Simulation summary

SCAN gives CaO2 (calcium dioxide) in Fm-3m, cubic (remark: doubtful: it includes the strain energy of another functional's geometry) a formation enthalpy of -1.40 eV atom⁻¹. As measured, CaO2 (I4/mmm) has a formation enthalpy of -157.5 kcal/mol.

GGA-PBEsol gives BaNiCl6 in R-3m, rhombohedral a formation enthalpy of -1.23 eV atom⁻¹.

r²SCAN predicts that Ir5Au in Cmmm (+2% biaxial strain in the (100) plane) has a longest Au bond length in the first coordination shell of 2.861 Å and a strain along the (100) plane normal of -1.823 %.

GGA-PBEsol gives Li2KICl2 in I-42m, tetragonal (remark: without LO-TO splitting) a highest phonon wavenumber at q = 0 (without LO–TO splitting) of 382 cm^-1.

HLE17 gives Sr2CrTaO6 in Fm-3m, cubic (in the ferromagnetic phase) a largest single-site spin moment (m_max) of 2.903 μB.

HSE gives Sr3Zn3SeTeS4 in C2 a formation enthalpy of -1.36 eV atom⁻¹.

MS-PBEl predicts that Mn2Pd3Al in P4mm, tetragonal (in the ferromagnetic phase) has a net spin moment of 1.38 μB/atom.

HSE predicts that Pb3Zn3S2Te4 in P4mm, tetragonal has a computed energy band gap of 0.00 eV.